BLYP run on NiPt7 (space group #225), neutral O_{i} center, calculated in a cell of 32 atoms finished: density of states within about 0.4 eV of the Fermi energy = 1.376 states/eV per atom, spin polarization near EF = -16.42 %, largest local spin magnetic moment μ_spin = 0.779 μ_B
rVV10 run on ordered SiSe0.25S0.75 (space group #5) finished: maximum zone-centre vibrational frequency of the computational cell = 529.8 cm⁻¹, alloy formation enthalpy from the C2/m parent compounds SiS and SiSe = 1.508 meV/atom
DFT-r2SCAN run on Ir3Rh (space group I4/mmm), (100) surface, 3.8 Å film finished: calculated bandgap = 0.00 eV
rVV10 run on MgGe2I6 (space group #12), 2D slab, 2 layers thick finished: CBM depth below vacuum = 3.73 eV
DFT-PBEsol run on (11-20)-oriented NiFe2Mn surface (space group #187), 6.1-Å-thick slab (remark: doubtful) finished: specific surface energy = 3.17 J/m^2
r2SCAN+rVV10 run on BiSn5In2Ni4 (space group #111) finished: formation energy from the elements = -0.13 eV per atom
DFT-PBEsol run on Sn3Ge3Si (space group #8), neutral V_{Sn} center (site 4 of 6), 42-atom supercell, referenced to the pure elements finished: E_f = 1.32 eV
HSE12 run on (001)-oriented MgH2OCl2 surface (space group #62), 16.9-Å-thick slab finished: ionization energy = 6.84 eV
SevenNet-l3i5 (machine-learned potential) run on BeZn3SeTe3 (space group Cm) finished: K0 = 47 GPa
DFT-r2SCAN run on SnBa2TeS6 (space group #31) (remark: doubtful: it includes the strain energy of another functional's geometry) finished: formation energy from the elements = -1.12 eV per atom
WC run on Li4OsH6 (space group R-3c), Ir substituting for Os, 1 in 4 (remark: doubtful) finished: net μ_spin per cell = 0.324 μ_B, largest local spin magnetic moment μ_spin = 0.054 μ_B
DFT-r2SCAN run on ZrMg2O4 (space group #12), neutral V_{Mg} center, 42-atom supercell, referenced to the pure elements finished: E_f = 9.01 eV
MACE-MPA-0 (machine-learned potential) run on HgInCl (space group I4/mmm), Pb substituting for In, 1 in 10 (remark: doubtful: it includes the strain energy of another functional's geometry) finished: ΔE_sub = 0.19 eV
DFT-r2SCAN run on Ni2Ca2Ge (space group #15) finished: shortest interatomic distance d_min = 2.394 angstrom
r2SCAN+rVV10 run on (001)-oriented NiPd4Fe4 surface (space group #139), 5.4-Å-thick slab finished: total magnetic moment per atom = 1.63 μB per atom
PET-MAD-S 1.6 (machine-learned potential) run on TaHfTeSSe2 (space group #12) (remark: doubtful: it includes the strain energy of another functional's geometry) finished: alloy formation enthalpy from the P2/m parent compounds HfTaS2Se2 and HfTaTe2Se2 = 7.821 meV/atom
AM05 run on HfPd14Ag (space group P4/mmm), neutral Pd vacancy (site 1 of 5), 32-atom cell finished: density of states within about 0.4 eV of the Fermi energy = 1.103 states/eV per atom
DFT (LDA) run on InAlBaPo4 (space group #23) finished: maximum zone-centre vibrational frequency of the computational cell = 276.7 cm⁻¹
SCAN+rVV10 run on Pb2O3, (001) film, about 9 Å thick, with Sn for the outermost Pb finished: CBM depth below vacuum = 4.74 eV
MACE-MPA-0 (machine-learned potential) run on AgRh2Y3 (space group #123) (remark: without LO-TO splitting) finished: highest optical phonon frequency at Γ = 163 cm⁻¹
DFT-HSE06 run on lithium titanium pyrophosphate (space group #4), As_{P} center (site 2 of 2), on 1 of 8 sublattice sites finished: calculated HOMO-LUMO energy gap ΔEHL = 2.074 eV, net μ_spin per cell = 2 μ_B, largest local spin magnetic moment μ_spin = 0.767 μ_B
DFT-HSE06 run on Cu8Ge (space group I4/mmm) finished: calculated bandgap = 0.00 eV
DFT-r2SCAN run on Mo2TlO2Cl7 (space group #2), Sb_{Mo} center (5-fold site), on 1 of 8 sublattice sites finished: net μ_spin per cell = 6.999 μ_B, largest local spin magnetic moment μ_spin = 0.871 μ_B
DFT-PBEsol run on AuCuRbCsCl6 (space group #119) (remark: doubtful: the gap is so narrow that the bands may be inverted) finished: hole effective mass mh* harmonically averaged over directions = 0.253 m_0
GW (G₀W₀@PBEsol) run on zirconia (space group #137), Pt_{Zr} center, on 1 of 16 sublattice sites finished: calculated widest gap in the density of states around EF = 3.905 eV, calculated HOMO-LUMO energy gap ΔEHL = 3.905 eV [measured: undoped ZrO2 (tetragonal, P42/nmc): band gap 5.8 eV]
TM run on Pb2Si (space group Fm-3m) (remark: doubtful) finished: density of states within about 0.4 eV of the Fermi energy = 0.467 states/eV per atom
DFT-r2SCAN run on Ba3RuN3 (space group P63/m), neutral N interstitial, 28-atom cell, from the pure elements finished: E_f = -0.40 eV
DFT-HSE06 run on La2HfZrO7 (space group Imma), neutral Hf interstitial, 44-atom cell finished: calculated widest gap in the density of states around EF = 2.983 eV, calculated HOMO-LUMO energy gap ΔEHL = 2.418 eV
DFT-r2SCAN run on (100)-oriented Nb5HfC4 surface (space group #12), 19.9-Å-thick slab finished: average nearest-neighbor distance ⟨dNN⟩ = 2.178 angstrom, distance between the top and bottom atomic planes of the slab = 18.06 angstrom, shortest interatomic distance d_min = 2.100 angstrom
DFT-HSE06 run on famatinite-type Cu3AsSe4, Nb_{Cu} center (site 2 of 2), on 1 of 15 sublattice sites (remark: doubtful: the run may have ended in a false, metastable or unconverged electronic or spin state) finished: density of states within about 0.4 eV of the Fermi energy = 0.209 states/eV per atom
DFT-PBEsol run on Al2Ni3Ca (space group #191), neutral V_{Ca} center, 36-atom supercell, referenced to the pure elements finished: E_f = 2.45 eV
DFT-PBEsol run on (010)-oriented lanthanum(III) selenide surface (space group #11), 10.6-Å-thick slab finished: ionization energy = 5.48 eV